We ran r²SCAN on r²SCAN+rVV10 geometries on a surface Y atom (bonded to 5 O, and to Cl of the adsorbate; 0.9 Å below the adsorbate-free surface's top heavy atom; one of 3 alike) beside reacted SiMe3Cl (split into C3H9Si (on O and Y) and Cl (on Y)) on bare (111) surface of cubic bixbyite Y2O3 (coverage 0.52 × 10¹⁴ cm⁻²) (remark: other products may be lower) and found that its Bader effective charge of yttrium in the ground state is 2.21 e, its net Bader charge of the core-ionized yttrium atom, core-hole charge included is 2.52 e and its difference between the highest and lowest initial-state Y 3d5/2 shifts of like atoms is 0.30 eV.